Calculated properties

crystal, symmetry, system, theory, remark, result
cubic yttria, -, "hafnium–silicon defect pair (Hf_Y–Si_Y), charge 0, on the Y site with 6 O at 2.25 to 2.33 Å", r²SCAN, such values missed their lab check, initial-state ΔBE(O 1s) vs. defect-free crystal (single atom at r = 3.4 Å from defect center) 0.24 eV; initial-state ΔBE(O 1s) vs. defect-free crystal (single atom at r = 3.8 Å from defect center) 0.23 eV; initial-state ΔBE(O 1s) vs. defect-free crystal (single atom at r = 4.4 Å from defect center) -0.04 eV; initial-state ΔBE(O 1s) vs. defect-free crystal (single atom at r = 4.7 Å from defect center) -0.03 eV; initial-state ΔBE(O 1s) vs. defect-free crystal (single atom at r = 4.9 Å from defect center) 0.16 eV
"hydroxylated α-Al2O3(0001), with 15.3 bridging OH per nm²", -, "those unreacted O-H bonds that were held in place (14 per cell) around the step O-H* + MoF6 → O-MoF5* + HF, 1.4 nm² cell", finite-field PBEsol, not checked against measurements; the product may have lower forms; each bond is taken as a local mode, "total infrared stretching intensity after the reaction step, polarised perpendicular to the surface 88 km/mol"
Ta, Im-3m, "kink in the step along [1-11] on the (110) surface, unreconstructed, from the vicinal (15 10 -3) surface with kinks 10.4 Å apart and terraces 9.1 Å wide", GGA-PBEsol, "not checked against measurements; not converged with the slab's thickness or the k-mesh; depends on the convention for the step's length, here its perpendicular projection", E_kink for one of the two kink types 105 meV
bimolecular gas-phase exchange MoO2F2 + SiH2I2 → MoO2FI + SiH2FI, -, -, CCSD(T)//ωB97X-D3(BJ), not checked against measurements, molar reaction enthalpy ΔrH at T = 298 K -66.3 kJ/mol
solid Rh(C6H8)(C5H4Me) (C6H8 has SMILES C1=CCCC=C1), -, "molecular crystal, space group P21/c, 4 formula units per primitive cell, hypothetical packing copied from the Ir analogue", r2SCAN+rVV10//rev-vdW-DF2, the same calculation in rev-vdW-DF2 missed its lab check on differences between like compounds, Δ_subH at 298 K 100.5 kJ/mol
amorphous In-Zn-O with In:Zn = 1:3, -, "Zn atom (bonded to 4 O at 1.91 to 2.07 Å), defect-free, quenched sample 5", r²SCAN, "such values missed their lab check; a learned potential made the glass; the sign means little, as η is near 1", ⁶⁷Zn quadrupolar coupling constant C_Q 13.0 MHz; ηQ 0.94
reaction TiI4* + Al* → TiI3* + AlI* on Al-terminated Al3Ti(110) precovered with 17.1 Al per nm², -, 1.4 nm² cell, rev-vdW-DF2, "this method missed its lab check on clean surfaces' barriers; an adsorbed state may be short-lived; it may split as it lands; the surface itself rearranges; the layer rearranges into a higher form than its reference, and a lower one may exist; only an estimate, as no saddle converged", activation energy relative to the separately adsorbed reactants 0.03 eV
a-SiCN:H with 21 at.% H (modeled as Si46N32C26H28), -, "reaction Si-N + H2 → Si-H + H-N of one molecule with one Si-N bond, at one 1.74 Å bond picked as typical, with the attacked Si bonded to 2 N and 2 C, and the leaving N to 3 Si at angles of 90° and 129° to the bond", PBE0-D3(BJ) on r2SCAN+rVV10 geometries, the glass is a bond-switching model; this glass's gap and easiest reactions may be those of defects, calculated gamma-point energy gap of the simulation cell before exposure to the molecule 3.19 eV; calculated Γ-point band gap of the supercell in the pre-reaction complex 3.25 eV
N on Si's site near the interface of nitrided SiO2 on Si(001), -, 7.6 Å into the Si from interface 1, r²SCAN, one site in one model; the same calculation in HSE06 missed its lab check, thermodynamic transition level ε(+1/0) relative to the Si valence band maximum 0.09 eV; thermodynamic transition level ε(0/-1) relative to the Si valence band maximum 0.67 eV
anatase titania, -, "bismuth substitutional on titanium, net spin 1 μB at charge 0 and 0 μB at charge -1", r²SCAN, one charge is never the lowest (negative U); such energies were too low in their lab check, "vertical transition energy for radiative electron capture, initial charge state 0 0.05 eV; vertical optical ionization energy, electron to the conduction band, initial charge state -1 1.60 eV"
a free-standing (111) film of 6 cation layers cut from monoclinic (P21/c) Hf0.5Zr0.5O2, -, "Hf and Zr in alternate planes, bare, doped with 1 Si for Hf per 49 Å² cell, dopants in the outermost cation layer", r2SCAN on r2SCAN+rVV10 geometries, not checked against measurements; includes a lasting rearrangement of the host, silicon doping energy ΔE for film + SiO2 (α-cristobalite) → doped film + HfO2 (monoclinic) 0.369 eV per Si; doping-induced change in the vacuum level difference (dopant-side surface minus opposite surface) 0.33 eV
amorphous InGaZnO4 with 6.9 OH/nm², -, "band of the skeletal bend at N bonded to two C and Si (mixed with the skeletal bend at Si bonded to two C, N and O; one mode per cell) at the reacting site before the step O-H* + O-SiMe2(NMe2)* → (O)2SiMe2* + HNMe2 (earlier: SiMe2(NMe2)2 binds at O-H and loses NMe2 as HNMe2), 1.2 nm² cell", r2SCAN+rVV10, "not checked against measurements; one small patch, and a learned potential made the glass", IR intensity per cell with the field normal to the surface 4.6 km/mol
TaCl5* → TaCl4* + Cl* elementary reaction on Al-terminated Al3Ta ((110) facet) with an Cl precoverage of 7.2 per nm², -, 1.4 nm² cell, harmonic transition-state theory on optB88-vdW//rev-vdW-DF2, "the same calculation in rev-vdW-DF2 missed its lab check on clean surfaces' barriers; the barrier may be far too high, as the path may not begin at the reactant's lowest pose; the surface itself rearranges; counts from the reactant's rearranged layer; may include a further rebuilding of the surface; DFT didn't follow the whole path; may be too fast, as any rise to the separated fragments isn't counted", "log10 of the probability of reaction per impinging gas molecule at 300 °C, provided the layer does not block it -8.7"
"aqueous conversion of [Y(C6H6O7)(H2O)5]⁺ (square antiprismatic, singlet, ligand bound by 1 alcohol OH and 2 carboxyl O, protonated at carboxyl O and coordinated alcohol O) to [Y(C6H6O7)(H2O)4]⁺ (capped trigonal prismatic, singlet, ligand bound by 1 alcohol OH and 2 carboxyl O, protonated at carboxyl O and coordinated alcohol O)", -, "balanced by liquid water; ligand, in any protonation state: citrate", PBE0-D3(BJ)/SMD//B3LYP-D4 with no outer waters, not checked against measurements, ΔG°(25 °C) 6.4 kJ/mol
monoclinic hafnia, -, "zirconium–zirconium defect pair (Zr_Hf–Zr_Hf), charge -1, spin 1/2, about C1 symmetry, nucleus: Hf with 7 O at 2.05 to 2.25 Å, 5.76 Å from the atom with the most spin", PBEsol on HSE06 geometries, -, Voronoi spin population of the atom 0.011 electrons
"the aqueous conversion of [As(C2O4)(OH)2]⁻ (seesaw, singlet, ligand bound by 2 carboxyl O) to [AsO(C2O4)]⁻ (trigonal pyramidal, singlet, ligand bound by 2 carboxyl O)", -, "balanced by liquid water; ligand, in any protonation state: oxalate", LC-ωPBE-D3(BJ)/SMD//B3LYP-D4 with no outer waters, not checked against measurements, ΔG°(25 °C) 11.7 kJ/mol
a Si dangling bond (backed by three O) with added S near the interface of SiO2 on Si0.75Ge0.25(001) strained to Si, -, 3.6 Å into the amorphous SiO2 from interface 2, HSE, one site in one model, "net spin moment, q = -1 0.00 μ_B; nearest-neighbour distance of the S atom (S–Si), q = -1 2.009 Å; Q(S) from IAO analysis, charge state -1 -0.80 e"
ordered Hf0.5Zr0.5O2, P-1, "rhenium substitutional on zirconium, an ordered alloy", HSE, "spin-orbit coupling matters here, and is left out; less sure for a partly filled d or f shell; the host's gap may be too narrow", (4−/2−) transition level above the valence band 4.91 eV; (4−/2−) transition level below the conduction band 0.54 eV
pristine Mo(110), -, "C atom (bonded to 3 H and O) of intact adsorbed Hf(MeCp)2Me(OMe), coverage 0.65 per nm²", PBEsol ΔSCF on r2SCAN+rVV10 geometries, "not checked against measurements; partly dissociated, with a bond stretched by over 18%; at best metastable, as a reacted form is lower", "core-level C 1s binding-energy shift (relative to C bonded to 3 H and O in gaseous Hf(MeCp)2Me(OMe), after adding the adsorbate-free surface's work function) -0.62 eV"
interstitial nitrogen near the interface of SiO2 on Si3N4, -, "5.9 Å into the amorphous Si3N4 from interface 1, bonded to 3 Si at charge +1, bonded to 3 Si at charge -1", HSE, one site in one model; this method missed its lab check, ε_vert(0→-1) − E_VBM(a-Si3N4) 2.56 eV; relaxation energy after the vertical transition from charge 0 to -1 1.03 eV; ε_vert(-1→0) − E_VBM(a-Si3N4) 0.55 eV; relaxation energy after the vertical transition from charge -1 to 0 0.98 eV; ΔQ (0/-1) 1.6 amu^½ Å
polar Pca2₁ phase of ZrO2 with 12.5 cat.% Ga and compensating vacancies on 3.12% of O sites, -, "(111) film at 0% biaxial strain, one quasi-random Zr28Ga4O62 cell", GGA-PBEsol, not checked against measurements; the polar phase is strongly distorted, "⟨ε^S⟩, static relative permittivity 32.7; clamped out-of-plane dielectric constant of the film (static) 38.2; direction-averaged optical permittivity 5.31; low-frequency dielectric constant along [100], the long axis, at constant strain 21.7; ε22^S (static) 31.5; static dielectric tensor component ε33 at fixed strain, with 3 along the polar axis c 44.8"
otherwise clean GaN(10-10) surface, -, "reaction SiH4(g) + NH2* → NH(SiH3)* + H2(g) (exchange with a surface group; the molecule's Si atom gives one of its own H atoms to the leaving group, and takes the surface's) at a surface Ga atom, a neighbouring N bears H, 1.32 nm² cell", ωB97M-V//r2SCAN+rVV10, not checked against measurements; a higher saddle may lie on the way; the reference surface relaxed to a lower form; the saddle covers only a later part of the step; the surface rearranged as it relaxed, activation energy from the start of the reaction path 2.97 eV; TS energy vs. separated reactants 0.63 eV
non-polar orthorhombic (Pbcn) HfO2 with Sc on 3.12% of the cation sites and H on 1.56% of the anion sites, -, "stress-free, one quasi-random Hf31ScO63H cell", GGA-PBEsol, not checked against measurements, energy referenced to the polar Pca21 structure 70.1 meV per formula unit
tetragonal STO, I4/mcm, "ruthenium substitutional on titanium, charge +2, spin 1, about C1 symmetry, nucleus: Ru with 6 O at 1.86 to 1.97 Å, part of the defect and with the most spin", PBEsol on HSE06 geometries, "transition-metal guests' couplings missed their lab check; some of the distortion may be the host's own; the orbital term is left out, and may be large", isotropic HFCC of ¹⁰¹Ru 43.0 MHz; ¹⁰¹Ru uniaxial hyperfine parameter (A∥ − A_iso)/2 -13.8 MHz
S at the coincidence interface of Ru(0001) with bcc Ta(110), -, "one solute atom per 0.76 nm², matched at 6:5 surface cells, rotated by 19.5°, Ta strained by 0.2% and -1.8%", r²SCAN, "this method missed its lab check; an idealized interface, with no sites tried inside the Ta; the conductor would break within itself first", "Rice-Wang ΔW_sep per solute, solute retained on the cleaved Ru surface (< 0 embrittling) -3.06 eV; solute-induced change in work of separation, with the solute on the Ru side after fracture -0.65 J/m^2"
"Ga-substituted Pbca ZrO2 (antipolar orthorhombic), Ga/(all cations) = 6.25%, compensating O vacancy site fraction = 1.56%", -, "clamped to the polar phase's (001) plane at +2% biaxial strain, in its own lowest orientation, one quasi-random Zr30Ga2O63 cell", HSE06 on r2SCAN+rVV10 geometries, not checked against measurements, total energy relative to the ferroelectric orthorhombic (Pca2_1) film 14.5 meV per formula unit
"hydroxylated bixbyite In2O3(111), with 3.4 bridging OH per nm²", -, "reaction O-H* + O-In(acac)2* → (O)2In(acac)* + Hacac (later ligand exchange; following O-H* + In(acac)3 → O-In(acac)2* + Hacac; the grafted In is bonded to one O and one OH of the surface), 1.78 nm² cell", ωB97M-V//r2SCAN+rVV10, r2SCAN+rVV10 missed its lab check on barriers; a higher saddle may lie on the way; may be largely strain, "ΔE‡ 2.22 eV; activation energy of the reverse reaction starting from the adsorbed products 0.65 eV; Ea,overall incl. desorption (largest energy increase from any state to a later one) 2.69 eV"
polar orthorhombic (space group No. 29) ZrO2 co-substituted with Y (3.12% of cation sites) and Gd (3.12% of cation sites) plus compensating O-site vacancies (1.56% of O sites), -, "stress-free, one quasi-random Zr30YGdO63 cell, single domain, axis 1 the long one and 3 along the polarization as counted from fluorite", GGA-PBEsol, not checked against measurements, elastic constant C11 346 GPa; elastic constant C22 360 GPa; elastic constant C33 354 GPa; elastic constant C23 122 GPa; elastic constant C13 112 GPa; elastic constant C12 142 GPa
TaSi2, P6222, "Cl trapped at a vacancy of Si, Cl next to 5 Ta and 7 Si", r²SCAN, not checked against measurements, interstitial Cl–vacancy binding energy without zero-point correction (positive = attractive) 5.76 eV; ZPE-corrected binding energy of interstitial chlorine to the vacancy (positive for attraction) 5.76 eV
amorphous In-Ga-Zn-O (In:Ga:Zn = 2:1:1), -, "O atom (bonded to 3 In and 1 Zn; 3.34 Å from the defect) at interstitial H (charge +1; as a hydroxyl; nearest metals Zn at 2.5 Å, In at 2.5 Å, Ga at 2.7 Å, In at 2.7 Å and In at 2.9 Å)", r²SCAN, "not checked against measurements; a learned potential made the glass; includes a lasting rearrangement of the glass; without the cell's charged background, about 0.2 eV higher per unit of positive charge; with the core hole its sign may differ", initial-state ΔBE(O 1s) vs. the O mean in the defect-free film -0.46 eV; initial-state ΔBE(O 1s) vs. the same atom without the defect 0.15 eV
the reaction ScBr2* + H* → ScBr* + HBr* on Sc/Si-terminated ScSi(010) (axes c < a < b), -, -, r2SCAN+rVV10//rev-vdW-DF2, this method puts whole depositions too far uphill, "energy change of the surface reaction, each species adsorbed on its own 3.58 eV"
zincblende zinc sulphide, -, "sodium substitutional on zinc, charge -1, atom: Zn with 4 S at 2.28 to 2.35 Å, 3.8 Å from the defect", r2SCAN ΔSCF, "such values missed their lab check, which had only other elements", change in zinc 2p binding energy from its perfect-crystal value -0.46 eV; initial-state term of ΔEB(Zn 2p) (defective minus perfect crystal) -0.45 eV; final-state contribution to the Zn 2p core-level shift relative to the perfect crystal -0.01 eV